Within r2SCAN+SOC, In2Y6Ga3Si in I4mm is found to have a DOS within ~0.4 eV of EF of 0.621 states/eV per atom.

FrLi3S2 in P-3m1 was studied in HSE06+BSE, where its binding energy of the lowest zero-momentum exciton equals 0.885 eV, its lowest bright exciton energy equals 2.973 eV and its n_BSE(589 nm) equals 2.062.